| Compound | Symmetry | Theory | Atomic volume [Å3/atom] |
|---|---|---|---|
| Cr4Mo3WN8 | P-3m1 | PET-OMat-S (machine-learned potential) | 9.3 |